DFT results

We ran r2SCAN meta-GGA on Ta4Fe5Ge (space group P4/mmm) (on the lattice of V4Fe5Ge) and found that its mean nearest-neighbor separation is 2.523 Å and its average distance from the Ta site to its 8 nearest neighbors is 2.556 Å.
When W4MoN5 (space group P-6m2) (-1.5% biaxial strain in the (11-20) plane, other dimensions held) is calculated with r2SCAN meta-GGA, the mean nearest-neighbor separation is 2.154 Å, the min. N–1NN distance is 2.129 Å and the first-shell N bond distance (max.) is 2.204 Å.
When C3H7NO2Se (space group P2_12_12_1) (same cell size and shape as C3H7NO2S) is calculated with r²SCAN+D3(BJ), the mean nearest-neighbor separation is 1.165 Å and the mean radius of the first coordination shell around the selenium site is 1.487 Å.
We ran r²SCAN+rVV10 on the indium gallium phosphide InGa3P4 (space group P3m1) (-3% biaxial strain in (10-10), no Poisson relaxation) and found that its mean nearest-neighbor separation is 2.323 Å, its min. In–1NN distance is 2.429 Å and its first-shell In bond distance (max.) is 2.473 Å.
We ran rev-vdW-DF2 on SnSeTe (space group P1) (on the lattice of WSeTe) and found that its mean nearest-neighbor separation is 2.676 Å and its average distance from the Sn site to its 8 nearest neighbors is 3.075 Å.
When BaTa3O8 (space group C2/m) (on the lattice of BaV3O8) is calculated with r2SCAN meta-GGA, the mean nearest-neighbor separation is 1.924 Å and the mean radius of the first coordination shell around the tantalum site is 1.915 Å.
When intermetallic NbPt (space group P2/m) (same cell size and shape as NbRh) is calculated with r2SCAN meta-GGA, the mean nearest-neighbor separation is 2.771 Å and the average distance from the Pt site to its 12 nearest neighbors is 2.809 Å.
We ran r2SCAN meta-GGA on AgRu7 (space group Fm-3m) (on the lattice of AgAl7) and found that its mean nearest-neighbor separation is 2.833 Å and its average distance from the Ru site to its 12 nearest neighbors is 2.833 Å.